Computed values

TaSn3Se8, In dopant on a Sn site (InSn) (site 1 of 2) in a sheet, 1-in-6 replacement
functional: DFT (PBEsol)
density of states within about 0.4 eV of the Fermi level: 0.203 states/eV per atom